Q: What does SCAN give for Si4AsN3O2 (Cc) (P1 order with 31% unlike pairs)?
A: The conduction-band effective mass is 2.11 m₀.

Q: What does r2SCAN meta-GGA give for LaCuPb (P63mc)?
A: The D(E) averaged from about 0.2 eV below to about 0.2 eV above E_F is 0.196 states/eV per atom.

Q: What does PET-OMAD-S+D3(BJ) (machine-learned potential) give for Al2SSe (P2_1/m)?
A: The bulk elastic modulus is 38 GPa.

Task: estimate the WC result for hexagonal close-packed Ta (remark: doubtful: it includes the strain energy of another functional's geometry).
Answer: structural energy difference relative to the Cccm form 180.9 meV per atom

Task: estimate the r2SCAN meta-GGA result for intermetallic Au5Cu3 (I4mm) (pressurized to 2 GPa).
Answer: relative change in volume ΔV/V_0 -1.250 %

Q: What does HISS give for TaCo2 (Fd-3m) (at 3 GPa)?
A: The D(E) averaged from about 0.2 eV below to about 0.2 eV above E_F is 0.630 states/eV per atom, the spin polarization near the Fermi level is 3.03 % and the largest local magnetic moment (spin contribution) is 1.685 Bohr magnetons.

When O2Si (amorphous) is measured, the electron mass is 0.5 m_e (film, tunnelling effective mass, thermally grown thin oxide, Fowler-Nordheim tunnelling).
Q: What does GLLB-SC give for β-cristobalite O2Si (I-42d) (sheared by +6.75% between the [100] and [001] axes)?
A: The conduction-band effective mass is 0.60 m₀.

Task: estimate the PBEsol+SOC result for niobium molybdenum chromium nitride (NbMo2CrN2) (P4mm).
Answer: D(E) averaged from about 0.2 eV below to about 0.2 eV above E_F 0.415 states/eV per atom, largest local magnetic moment (spin contribution) 1.983 Bohr magnetons and highest atom-resolved orbital moment m_L in absolute value 0.042 Bohr magnetons

Task: estimate the r2SCAN meta-GGA result for Co2CrGa2Ir2Zn (P4mm).
Answer: volumetric mass density 12.48 g/cm3, nearest-neighbor distance averaged over all atoms 2.504 Å, unit-cell edge length a 4.168 Å, c 5.814 Å and average distance from the Cr site to its 14 nearest neighbors 2.705 Å

Task: estimate the DFT-LDA result for intermetallic Hf2AuAl (I4/mmm).
Answer: cell volume per atom 17.9 Å³ per atom

Q: What does DSH give for scandium chloride (ScCl3) (Pmmn)?
A: The computed minimum direct energy gap is 6.414 eV and the median photon energy hν for optical transitions is 12.17 eV.

Task: estimate the optB88-vdW result for cesium rhodium fluoride (Cs3RhF6) (R-3) (remark: doubtful: it includes the strain energy of another functional's geometry).
Answer: heat of formation -2.71 eV per atom